Calculated properties

When the N-Ti pair (N_O–Ti_Hf) in baddeleyite-type hafnium oxide (charge +2, spin 1/2, on the O site with 3 Hf at a mean 2.08 Å, about C1 symmetry, nucleus: Hf with 7 O at 2.02 to 2.25 Å, 3.04 Å from the atom with the most spin) is calculated with r2SCAN on HSE06 geometries, the integrated spin magnetization in the atom's Voronoi volume is 0.011 electrons.
We ran DFT (PBEsol) on NaCl-type ZnO with 25% Na and 25% Al substitution on the cation sublattice (stress-free, one quasi-random Zn24Na12Al12O48 cell) (remark: the same calculation in r2SCAN+rVV10 missed its lab check) and found that its energy relative to the wurtzite phase is -18.9 meV per formula unit.
When the reaction CH4(g) + H* → CH3* + H2(g) (exchange with a surface group; the two bonds swap partners) at a surface Si atom on H-terminated 4H-SiC(112̄0) (1.07 nm² cell) is calculated with transition-state theory on HSE06-D3(BJ)//r2SCAN+rVV10 with a ωB97M-V cluster correction (remark: not checked against measurements), the log10 of the reaction rate per free site (s⁻¹) from the gas phase at 1 Torr and 1100 °C is -8.9, the log10 of the reaction rate per free site (s⁻¹) from the gas phase at 1 Torr and 1350 °C is -6.8 and the log10 of the reaction rate per free site (s⁻¹) from the gas phase at 1 Torr and 1600 °C is -5.2.
When (CH₃)₃CNH₂(ad) → CH₃C(CH₂)(CH₃)NH₂(ad) + H(ad) on Cp/Ru(0001) (Cp precoverage 1.9 × 10¹⁴ cm⁻²) (1.59 nm² cell) is calculated with r2SCAN+rVV10//rev-vdW-DF2 (remark: the same calculation in rev-vdW-DF2 missed its lab check on clean surfaces' barriers; any barrier to entering the layer is left out), the transition-state level on the energy profile, with the gas-phase reactant as zero is -0.61 eV.
When a 4-atom Mg cluster on bare θ-TaN(0001), ending in Ta (unreacted with the surface) is calculated with RPBE (remark: the same calculation in r2SCAN+rVV10 missed its lab check; the heaped form may be barely stable, or a saddle), the energy change on going from the flat-lying to the heaped or upright form is 1.30 eV.
We ran DFT (r2SCAN) on an O atom (bonded to 3 In and 1 Ga; 2.90 Å from the defect) at an O vacancy (charge +2; the missing O was bonded to 3 In and 1 Ga; nearest metals In at 1.9 Å, In at 2.2 Å, Ga at 2.4 Å, In at 2.6 Å and In at 3.3 Å) in amorphous InGaO_x (In/Ga = 3/1) (remark: not checked against measurements; a learned potential made the glass; without the cell's charged background, about 0.2 eV higher per unit of positive charge; with the core hole its sign may differ) and found that its initial-state ΔBE(O 1s) vs. the O mean in the defect-free film is 0.91 eV and its initial-state chemical shift of the O 1s XPS binding energy from the same atom's defect-free value is 0.31 eV.
We ran hybrid DFT (HSE06) on the Mg-N pair (Mg_In–N_O) in bixbyite indium oxide (No. 206) (charge +2, spin 1, on the In site with 6 O at a mean 2.19 Å, about C1 symmetry, nucleus: O with 4 In at 2.16 to 2.23 Å, 2.84 Å from the atom with the most spin) and found that its oxygen-17 hyperfine interaction tensor eigenvalue closest to zero is -1.50 MHz, its ¹⁷O A-tensor eigenvalue of intermediate magnitude is -3.35 MHz, its ¹⁷O principal hyperfine coupling constant (largest in magnitude) is -8.08 MHz and its core-polarisation term of the isotropic ¹⁷O HFCC is 2.12 MHz.
When the aqueous conversion of [Co(C6H5N3)2(H2O)4]²⁺ (octahedral, quartet, ligand bound by 2 ring N, protonated at ring N ×2) to [Co(C6H5N3)2(H2O)3]²⁺ (trigonal bipyramidal, quartet, ligand bound by 2 ring N, protonated at ring N ×2) (balanced by liquid water; ligand, in any protonation state: benzotriazole) is calculated with PBE0-D3(BJ)/SMD//B3LYP-D4 with no outer waters (remark: not checked against measurements), the Gibbs energy change under standard-state conditions at 25 °C is 16.7 kJ mol⁻¹.
We ran r2SCAN-D4//ωB97X-D3(BJ) on gaseous Rh(CH3C(O)O)F5 (remark: the doublet is spin-contaminated, so the true gap may be twice this) and found that its relative energy of the doublet state with respect to the quartet is 31.9 kJ mol⁻¹.
When ZrBr₄* + AlH₃* → AlH₃Br* + ZrBr₃* over Al-terminated ZrAl₃(110) in the D0_23 structure is calculated with harmonic transition-state theory on RPBE//rev-vdW-DF2 (remark: the barrier may be too low, as DFT didn't follow the whole path; a much lower path may exist), the base-10 logarithm of the per-site forward rate constant in s⁻¹ at 200 °C and unit coverages is -2.8, the base-10 logarithm of the per-site forward rate constant in s⁻¹ at 300 °C and unit coverages is -0.1, the base-10 logarithm of the per-site forward rate constant in s⁻¹ at 400 °C and unit coverages is 1.8 and the log10 of the site-normalized backward rate constant in s⁻¹ at unit coverages, 300 °C is 4.3.
When an O atom (bonded to 4 Zn; 3.14 Å from the defect) at an O vacancy holding one H (charge -1; as H on metal; the missing O was bonded to 1 In, 1 Ga and 2 Zn; nearest metals In at 2.0 Å, Zn at 2.0 Å, Zn at 2.1 Å, Ga at 2.2 Å and Zn at 3.4 Å) in amorphous In-Ga-Zn oxide (In:Ga:Zn = 1:1:2) is calculated with LAK on r2SCAN geometries (remark: such values missed their lab check; a learned potential made the glass; metals trap two of the electrons, and in HSE06 such forms are almost never as stable as charge +1), the C_Q(¹⁷O) is -1.16 MHz.
We ran DFT (PBEsol) on Ag segregated at the Σ3 (111)[11̄0] symmetric tilt grain boundary in fcc Rh (one solute atom per 0.75 nm²) (remark: the same calculation in r2SCAN missed its lab check) and found that its solute binding energy at the most stable site relative to a substitutional site in bulk Rh, negative if bound is -0.09 eV.
We ran DFT (r2SCAN) on W substituting for Si at the (211) twin boundary in C11b MoSi2 (one solute atom per 0.85 nm²) (remark: not checked against measurements) and found that its change in Griffith work of interfacial separation per solute atom (Rice-Wang, negative if embrittling), solute at the energetically preferred site on either fracture surface is 0.49 eV, its solute-induced change in work of separation, with the solute at its most stable site on either fracture surface is 0.09 J/m2 and its solute segregation energy to the free surface of MoSi₂, substitutional bulk reference, most favourable site on either fracture surface (negative favours segregation) is -2.43 eV.
We ran DFT (r2SCAN) on F at the (114)[11̄0] Σ9 STGB of fcc Ir (0.8 solute atoms per nm²) (remark: this method missed its lab check; a lower structure may exist) and found that its lowest segregation energy E_seg,min with respect to the most stable solute site in bulk Ir (negative if bound) is -1.67 eV.
When the protonolysis reaction W(CH₃)₅F(g) + HF(g) → W(CH₃)₄F₂(g) + CH₄(g) is calculated with transition-state theory with Eckart tunneling on PW6B95-D3(BJ)//ωB97X-D3(BJ) (remark: the same calculation in ωB97M-V missed its lab check on rates), the log10(k∞/cm³ molecule⁻¹ s⁻¹) at 100 °C is -16.8, the log10(k∞/cm³ molecule⁻¹ s⁻¹) at 200 °C is -16.3, the log10(k∞/cm³ molecule⁻¹ s⁻¹) at 300 °C is -15.9 and the log10(k∞/cm³ molecule⁻¹ s⁻¹) at 400 °C is -15.6.
We ran HSE06 on r2SCAN+rVV10 geometries on perovskite SrZrO3 with 1 Mg for Zr and 1 O vacancy in 8 formula units (lowest arrangement found, stress-free, space group P1) (remark: not checked against measurements) and found that its calculated Eg is 4.52 eV.
When the reaction Ta(NMe2)5 → Ta(NMe2)4* + NMe2* (dissociative adsorption) on pristine Al(111) surface (1.10 nm² cell) is calculated with r2SCAN+rVV10 (remark: a structure isn't fully relaxed), the ZPE(product) − ZPE(separated reactants) is -0.05 eV.
We ran r2SCAN+rVV10 on an O vacancy near the interface of amorphous Al2O3 on monolayer WSe2 (2.1 Å into the amorphous Al2O3 from interface 1, total charge +1, reaction: H in the O vacancy → the vacancy + H on a nearby anion) (remark: one path at one site in one model; may include a change elsewhere in the stack; an end point may not be fully relaxed; the path dips below its start; the reactants have a lower arrangement; not checked against measurements) and found that its energy barrier from the initial state to the transition state is 2.30 eV.
When a Zn atom (with a share of the trapped electrons; neighbours O at 2.03, 2.10 and 2.16 Å; nearest metal Ga at 2.45 Å; 1.16 Å from the defect) at an O vacancy (charge 0; the missing O was bonded to 1 Ga and 3 Zn; nearest metals Zn at 1.2 Å, Ga at 1.4 Å, Zn at 3.0 Å, Zn at 3.2 Å and Ga at 3.2 Å) in a-In–Ga–Zn–O with cation ratio In:Ga:Zn = 1:3:2 is calculated with HSE06 on r2SCAN geometries (remark: such values missed their lab check; a learned potential made the glass; includes a lasting rearrangement of the glass), the ⁶⁷Zn quadrupole coupling constant (C_Q) is -25.0 MHz and the quadrupolar asymmetry parameter ηQ is 0.62.
When Mn at the Σ13 (510)[001] symmetric tilt grain boundary in bcc Mo (substituting on the most open Mo site, one solute atom per 0.76 nm²) is calculated with DFT (r2SCAN) (remark: this method missed its lab check), the dopant or impurity segregation energy, bulk Mo substitutional site as zero (negative if trapped) is -0.29 eV.
We ran DFT (r2SCAN) on the Cl-F pair (Cl_O–F_O) in α-alumina (No. 167) (in its lowest form at each charge) (remark: the pair may not be bound; not checked against measurements) and found that its ΔV_rel (q = +2, EF = EV) is 15.7 Å^3, its defect relaxation volume in charge state +2 at EF = E_CBM is 31.6 Å^3, its ∂E^f/∂ε_biax, (001) plane, tensile ε > 0, q = +2, EF = VBM is -140 meV/%, its strain derivative of the defect formation energy for uniaxial stress along [100] (tensile strain positive), charge state +2, EF at the VBM, minimum over defect orientations is -93 meV/% and its max. dE_f/dε over orientations (uniaxial stress ∥ [100], tensile ε > 0, q = +2, EF = E_VBM) is -26 meV/%.
When vacancy-compensated C-doped ZrO₂ (monoclinic, P21/c) with 3.12% C on anion sites and 3.12% vacancies on O sites (stress-free, Zr32C2O60 cell) is calculated with r2SCAN+rVV10 (remark: not checked against measurements), the energy referenced to the polar Pca21 structure is -24.0 meV per formula unit.
When the As-Mg pair (As_N–Mg_Ga) in hexagonal gallium nitride (charge 0, spin 1/2, about C3v symmetry, nucleus: Ga with 4 N at 1.91 to 1.96 Å, 3.7 Å from the atom with the most spin, mean of 6 alike) is calculated with DD-PBE0 on HSE06 geometries (remark: the isotropic part lacks core polarization), the isotropic hf interaction constant a of ⁶⁹Ga is -7.84 MHz and the axial hyperfine coupling constant b of ⁶⁹Ga (with A∥ = a + 2b) is 0.25 MHz.
When BF₃ on chlorinated rutile TiO₂(110) (2.6 terminal Cl and 2.6 bridging Cl per nm²) (coverage 0.87 per nm², intact) is calculated with rev-vdW-DF2//r2SCAN+rVV10 (remark: not checked against measurements; depends on the slab's thickness), the binding energy to the surface (negative if bound) is -0.55 eV.